First-principles data

Task: estimate the harmonic transition-state theory on optB88-vdW//rev-vdW-DF2 result for the decomposition of surface-bound RhCl(CO)₂ to surface-bound Rh(CO)₂ and Cl on Rh(111) with 6.0 coadsorbed H atoms per nm² (slab area 1.01 × 10⁻¹⁴ cm² per cell) (remark: the same calculation in rev-vdW-DF2 missed its lab check on clean surfaces' barriers; may be too fast, as any rise to the separated fragments isn't counted).
Answer: log10 of the forward rate constant in s⁻¹ (200 °C) 11.4, log10 of the forward rate constant in s⁻¹ (300 °C) 11.5, log10 of the forward rate constant in s⁻¹ (400 °C) 11.6 and log10 of the reaction probability per collision from the gas (300 °C, if the layer doesn't block it) 0.0

Q: What does harmonic transition-state theory on r2SCAN+rVV10//rev-vdW-DF2 give for *Mo(CH₃)Cl → *Mo(CH₃) + *Cl over Mo(110) (remark: the same calculation in rev-vdW-DF2 missed its lab check on barriers; an earlier saddle may be higher)?
A: The log10 of the forward rate constant in s⁻¹ (200 °C) is 8.6, the log10 of the forward rate constant in s⁻¹ (300 °C) is 9.3, the log10 of the forward rate constant in s⁻¹ (400 °C) is 9.8 and the log10 of the backward rate constant in s⁻¹ (300 °C, per site at unit coverages) is 11.4.

Q: What does harmonic transition-state theory on rev-vdW-DF2 give for the reaction SiCl2OC(CH3)(CHC(CH3)(O))* → acac* + SiCl2* on Si-terminated IrSi(011) (axes b < a < c) (acac: acetylacetonate) (remark: this method missed its lab check on barriers)?
A: The log10 of the forward rate constant in s⁻¹ (200 °C) is 4.9, the log10 of the forward rate constant in s⁻¹ (300 °C) is 6.3, the log10 of the forward rate constant in s⁻¹ (400 °C) is 7.3 and the log10 of the backward rate constant in s⁻¹ (300 °C, per site at unit coverages) is 4.5.

Task: estimate the harmonic transition-state theory on optB88-vdW//rev-vdW-DF2 result for the reaction AlH(N(CH3)3)* → Al(N(CH3)3)* + H* on Al-terminated RuAl(100) (remark: the same calculation in rev-vdW-DF2 missed its lab check on barriers).
Answer: log10 of the forward rate constant in s⁻¹ (200 °C) 4.5, log10 of the forward rate constant in s⁻¹ (300 °C) 6.1, log10 of the forward rate constant in s⁻¹ (400 °C) 7.2 and log10 of the backward rate constant in s⁻¹ (300 °C, per site at unit coverages) 9.1

Task: estimate the harmonic transition-state theory on optB88-vdW//rev-vdW-DF2 result for *CH₂CHCH₂ → *CH₂CHCH + *H over Ni(111) (remark: the same calculation in rev-vdW-DF2 missed its lab check on barriers).
Answer: log10 of the forward rate constant in s⁻¹ (200 °C) 7.8, log10 of the forward rate constant in s⁻¹ (300 °C) 8.7, log10 of the forward rate constant in s⁻¹ (400 °C) 9.4 and log10 of the backward rate constant in s⁻¹ (300 °C, per site at unit coverages) 8.5

Q: What does harmonic transition-state theory on r2SCAN+rVV10//rev-vdW-DF2 give for cyclo[CH(O)CHCHCHCH]_ads → cyclo[CCH(O)CHCHCH]_ads + H_ads at the ruthenium (10-15) surface (remark: the same calculation in rev-vdW-DF2 missed its lab check on barriers)?
A: The log10 of the forward rate constant in s⁻¹ (200 °C) is 9.6, the log10 of the forward rate constant in s⁻¹ (300 °C) is 10.2, the log10 of the forward rate constant in s⁻¹ (400 °C) is 10.6 and the log10 of the backward rate constant in s⁻¹ (300 °C, per site at unit coverages) is 6.8.

Task: estimate the harmonic transition-state theory on optB88-vdW//rev-vdW-DF2 result for Co(CH₂CHCH₂)(a) → Co(a) + CH₂CHCH₂(a) on the CoSi₂(111) surface terminated by Si (remark: the same calculation in rev-vdW-DF2 missed its lab check on barriers).
Answer: log10 of the forward rate constant in s⁻¹ (200 °C) 4.0, log10 of the forward rate constant in s⁻¹ (300 °C) 5.6, log10 of the forward rate constant in s⁻¹ (400 °C) 6.7 and log10 of the backward rate constant in s⁻¹ (300 °C, per site at unit coverages) 11.5

Task: estimate the harmonic transition-state theory on optB88-vdW//rev-vdW-DF2 result for the elementary step MoO₂Cl₂* → MoO₂Cl* + Cl* on β-Mo₂N(001) (Mo/N termination) (remark: the same calculation in rev-vdW-DF2 missed its lab check on barriers; it probably has a faster way to split).
Answer: log10 of the forward rate constant in s⁻¹ (200 °C) 9.3, log10 of the forward rate constant in s⁻¹ (300 °C) 9.9, log10 of the forward rate constant in s⁻¹ (400 °C) 10.4, log10 of the backward rate constant in s⁻¹ (300 °C, per site at unit coverages) 12.0 and log10 of the reaction probability per collision from the gas (300 °C) 0.0

Q: What does harmonic transition-state theory on optB88-vdW//rev-vdW-DF2 give for the formation of adsorbed EtCp and SiCl from adsorbed cyclo[C(CH₂CH₃)(SiCl)CHCHCHCH] on nickel-terminated delta-Ni₂Si(100) (axis convention b < a < c) (remark: the same calculation in rev-vdW-DF2 missed its lab check on barriers; a lower path, on which other bonds change too, may exist)?
A: The log10 of the forward rate constant in s⁻¹ (200 °C) is 3.2, the log10 of the forward rate constant in s⁻¹ (300 °C) is 4.9, the log10 of the forward rate constant in s⁻¹ (400 °C) is 6.2 and the log10 of the backward rate constant in s⁻¹ (300 °C, per site at unit coverages) is 1.4.

Task: estimate the harmonic transition-state theory on rev-vdW-DF2 result for the reaction AlH2(N(CH3)3)* → AlH2* + N(CH3)3* on Co(0001) (remark: this method missed its lab check on barriers; only an estimate, as no saddle converged; a reactant or product has no intact minimum; further bonds break past the saddle).
Answer: log10 of the forward rate constant in s⁻¹ (200 °C) -1.2, log10 of the forward rate constant in s⁻¹ (300 °C) 1.3 and log10 of the forward rate constant in s⁻¹ (400 °C) 3.0

Task: estimate the harmonic transition-state theory on RPBE//rev-vdW-DF2 result for dissociation of adsorbed SiH₄ into SiH₃* and H* on Si-terminated Mo₃Si(110).
Answer: log10 of the forward rate constant in s⁻¹ (200 °C) 11.1, log10 of the forward rate constant in s⁻¹ (300 °C) 11.5, log10 of the forward rate constant in s⁻¹ (400 °C) 11.9, log10 of the backward rate constant in s⁻¹ (300 °C, per site at unit coverages) 13.1 and log10 of the reaction probability per collision from the gas (300 °C) 0.0

Q: What does harmonic transition-state theory on r2SCAN+rVV10//rev-vdW-DF2 give for the reaction SiH2* → SiH* + H* on Si-terminated NbSi2(10-12) (remark: the same calculation in rev-vdW-DF2 missed its lab check on barriers)?
A: The log10 of the forward rate constant in s⁻¹ (200 °C) is 13.0, the log10 of the forward rate constant in s⁻¹ (300 °C) is 13.1, the log10 of the forward rate constant in s⁻¹ (400 °C) is 13.1 and the log10 of the backward rate constant in s⁻¹ (300 °C, per site at unit coverages) is 8.9.

Task: estimate the harmonic transition-state theory on RPBE//rev-vdW-DF2 result for the reaction CH* → C* + H* on Al/Sc-terminated Al3Sc(111) precovered with 13.8 Al per nm² (slab area 1.16 × 10⁻¹⁴ cm² per cell).
Answer: log10 of the forward rate constant in s⁻¹ (200 °C) -2.2, log10 of the forward rate constant in s⁻¹ (300 °C) 0.5, log10 of the forward rate constant in s⁻¹ (400 °C) 2.5 and log10 of the backward rate constant in s⁻¹ (300 °C, per site at unit coverages) 6.6

Q: What does harmonic transition-state theory on rev-vdW-DF2 give for the reaction TiH(CH3)Cl2* + H* → Ti(CH3)Cl2* + H2* on Al-terminated Al3Ti(110) (remark: this method missed its lab check on barriers; the saddle is only one stage's, and another may be higher; DFT didn't follow the whole path)?
A: The log10 of the forward rate constant in s⁻¹ (200 °C, per site at unit coverages) is 3.5, the log10 of the forward rate constant in s⁻¹ (300 °C, per site at unit coverages) is 5.2, the log10 of the forward rate constant in s⁻¹ (400 °C, per site at unit coverages) is 6.5 and the log10 of the backward rate constant in s⁻¹ (300 °C, per site at unit coverages) is 6.8.

Q: What does harmonic transition-state theory on rev-vdW-DF2 give for *CH₃C(CH₃)OH → *CH₃C(CH₂)OH + *H over Cu(111) (remark: this method missed its lab check on barriers)?
A: The log10 of the forward rate constant in s⁻¹ (200 °C) is 10.9, the log10 of the forward rate constant in s⁻¹ (300 °C) is 11.5, the log10 of the forward rate constant in s⁻¹ (400 °C) is 11.9 and the log10 of the backward rate constant in s⁻¹ (300 °C, per site at unit coverages) is 7.8.

Task: estimate the harmonic transition-state theory on RPBE//rev-vdW-DF2 result for the reaction SiHBr* → SiBr* + H* on Si/Ti-terminated C54-TiSi2(131) (axes a < b < c) (remark: further bonds break past the saddle).
Answer: log10 of the forward rate constant in s⁻¹ (200 °C) 5.0, log10 of the forward rate constant in s⁻¹ (300 °C) 6.6 and log10 of the forward rate constant in s⁻¹ (400 °C) 7.7